First-principles data

HISS run on wurtzite aluminum nitride (P6_3mc), Si dopant on an Al site complexed with a N monovacancy, spin magnetic moments of 0 and 1 μB in charge states +2 and +1, respectively (remark: the pair isn't bound at some charges; this method missed its lab check) finished: E(+2/+1) - E_VBM = 3.70 eV, E_CBM - E(+2/+1) = 2.91 eV
HSE run on ZnInGaO4 (R3m), Co on Zn's site (remark: less sure for a partly filled d or f shell; a charge may not be stable; the host's gap may be too narrow; this method missed its lab check) finished: E(+2/+1) - E_VBM = 0.16 eV
HSE run on tetragonal ordered Ga0.5Al0.5Sb (P-4m2), Fe dopant on an Al site, chemically ordered alloy (remark: spin-orbit coupling matters here, and is left out; less sure for a partly filled d or f shell; this method missed its lab check) finished: E(0/-1) - E_VBM = 0.12 eV, E_CBM - E(0/-1) = 0.97 eV
G₀W₀@r²SCAN + r²SCAN relaxation energies run on C-type lanthana, Pb dopant on a La site, at the 8a Wyckoff position with 6 O nearest neighbours, average distance 2.45 Å (remark: spin-orbit coupling matters here, and is left out; r2SCAN misplaces the host's 4f levels; the host's gap may be too narrow; not converged with the cell's size; not checked against measurements) finished: E(+1/-1) - E_VBM = 2.10 eV
DD-RSH-CAM run on cubic dysprosia, interstitial Ar (remark: the carriers may be the host's own; a lower state may be missing; the host's gap may be too wide; this method missed its lab check; 4f levels left out) finished: E(0/-1) - E_VBM = 6.21 eV, E_CBM - E(0/-1) = 0.51 eV
DD-RSH-CAM run on cubic ordered ZnSe0.25S0.75 (P-43m), interstitial Si, chemically ordered alloy (remark: a lower state may be missing; this method missed its lab check) finished: E(+2/0) - E_VBM = 2.11 eV, E_CBM - E(+2/0) = 1.60 eV
G₀W₀@r²SCAN + r²SCAN relaxation energies run on tetragonal ordered In0.5Al0.5P (P-4m2), Rh dopant on an Al site (remark: less sure for a partly filled d or f shell; a lower state may be missing; not converged with the cell's size; not checked against measurements) finished: E(+1/0) - E_VBM = 0.67 eV, E(0/-1) - E_VBM = 1.26 eV
HSE run on 4H-silicon carbide, Ti dopant on a Si site complexed with interstitial H, at the k site of Si, total magnetic moment 0 μ_B for q = +1 and 1 μ_B for q = 0 (remark: one charge is never the lowest (negative U)) finished: E(+1/0) - E_VBM = 2.10 eV, E_CBM - E(+1/0) = 1.04 eV
DD-r²SCAN run on alpha-quartz silica (P3_221), C dopant on a Si site complexed with interstitial Na, ground-state configuration in each charge state (remark: the pair may not be bound; not checked against measurements) finished: E(+2/+1) - E_VBM = 1.92 eV, pressure dependence of the (+2/+1) level above E_V, d(E_T − E_V)/dP = -114 meV/GPa, pressure coefficient of the depth of the (+2/+1) charge transition level below the conduction band edge = 243 meV/GPa
HSE run on triclinic ordered GeSe0.75S0.25 (P-1), P dopant on a Ge site, ordered alloy, host site 2i (neighbors: 1 × S, 2 × Se, ⟨d⟩ = 2.53 Å) (remark: this method missed its lab check) finished: E(+1/-1) - E_VBM = 0.90 eV, E_CBM - E(+1/-1) = 0.56 eV
r²SCAN run on HfZrO4 (Pc), Al on Zr's site next to interstitial H, net spin 1 μB at charge +1 and 0 μB at charge 0 (remark: the same atoms are lower as another defect; one charge would lose its carrier to a band; the host itself traps this carrier about as well; this method missed its lab check) finished: E(+1/0) - E_VBM = -0.14 eV, E_CBM - E(+1/0) = 4.61 eV
HSE run on La_Mo in free-standing monolayer 2H-MoTe2 (remark: such values missed their lab check) finished: E(-1/-2) - E_VBM = 1.34 eV, E_CBM - E(-1/-2) = 0.23 eV, ε(-1/-2) − E_vac = -3.88 eV
DD-RSH-CAM run on tetragonal zinc orthostannate (P4_122), Re dopant on a Sn site (remark: spin-orbit coupling matters here, and is left out; less sure for a partly filled d or f shell; the host's gap may be too wide) finished: E(+3/+2) - E_VBM = 1.76 eV, E_CBM - E(+3/+2) = 3.02 eV, E(+2/+1) - E_VBM = 2.47 eV, E_CBM - E(+2/+1) = 2.31 eV, E(+1/0) - E_VBM = 3.19 eV, E_CBM - E(+1/0) = 1.59 eV
HISS run on baddeleyite-type hafnia, Mg dopant on a Hf site complexed with an O monovacancy, 3-coordinate O site, mean O–Hf bond length 2.08 Å, spin-only moments 0 μB (charge 0) and 1 μB (charge -1), charge 0 in a higher-lying local minimum (remark: this method missed its lab check) finished: E(0/-1) - E_VBM = 5.04 eV, E_CBM - E(0/-1) = 1.54 eV
HSE run on stibnite (antimony sulfide), interstitial C (remark: a lower state may be missing; this method missed its lab check) finished: E(+4/+2) - E_VBM = 0.59 eV, E_CBM - E(+4/+2) = 1.25 eV, E(+2/-2) - E_VBM = 0.96 eV, E_CBM - E(+2/-2) = 0.87 eV
PBEsol on r²SCAN geometries run on interstitially incorporated Ru in amorphous Sc2O3, cell average, taking the minimum-energy configuration from each cell (remark: not checked against measurements; a learned potential made the glass) finished: E(+4/+3) - E_VBM = 1.12 eV, E(+3/+2) - E_VBM = 1.61 eV, E(+2/+1) - E_VBM = 1.93 eV, E(+1/0) - E_VBM = 2.40 eV, E(0/-1) - E_VBM = 3.33 eV
HISS run on diamond cubic silicon, substitutional C complexed with interstitial Cr, spin magnetic moments of 5 and 4 μB in charge states +1 and 0, respectively, metastable in charge state +1 (remark: the pair isn't bound at some charges; a lower electronic state isn't ruled out; this method missed its lab check) finished: E(+1/0) - E_VBM = 0.63 eV, E_CBM - E(+1/0) = 0.79 eV
HISS run on cubic yttria, Y monovacancy, Y site type: 6 × O at mean 2.28 Å, spin polarization 3 μB at q = +2 and 2 μB at q = +1 (remark: the spin is unsure; this method missed its lab check) finished: E(+2/+1) - E_VBM = 1.31 eV, E_CBM - E(+2/+1) = 5.11 eV